* ordered In0.5Al0.5P0.5Sb0.5 (#115): SCAN hole mass (harmonic mean over directions) 0.140 m_e
* As3 B1 Ga4 Sb2 (#160), in the Al4BAs3Sb2 lattice: DFT-r2SCAN mean distance to the nearest neighbour 2.411 Å, mean distance from the Ga site to its 4 nearest neighbours 2.531 Å
* KNaAl2Si2 (P4mm): DFT-PBEsol calculated band gap 0.0 eV
* ordered Sn0.25Ge0.75Se (#8): DFT (LDA) volume 27 Å³/atom